{"compound": "amorphous InGaZnO4 with 6.9 OH per nm²", "system": "surface O atom (bonded to 3 Ga; 2.6 Å below the adsorbate-free surface's top heavy atom) beside intact adsorbed AlMe2Cl, coverage 0.86 per nm²", "method": "r²SCAN on r²SCAN+rVV10 geometries", "remark": "one small patch, and a learned potential made the glass; the surface is metastable, as it has a lower form; a bond of the surface opens", "Bader charge of O (ground state) [e]": -1.30, "Bader charge of O (with the core hole, counting its charge) [e]": -0.79}
{"compound": "α-cristobalite SiO2(101) with 2.4 OSiMe3 and 2.4 OH per nm²", "system": "O atom (in O3; bonded to O, and to Si of the surface) of reacted O3 (turned into CH3O3 (with CH3 from the slab, on Si)), coverage 0.61 per nm²", "method": "r²SCAN on r²SCAN+rVV10 geometries", "remark": "one of several forms of this termination; other products may be lower", "Bader charge of O (ground state) [e]": -0.82}